First-principles data

GGA-PBEsol run on monoclinic CrPt2 (Cm), keeping the CrIr2 lattice (remark: doubtful) finished: total magnetic moment per atom = 0.04 μB/atom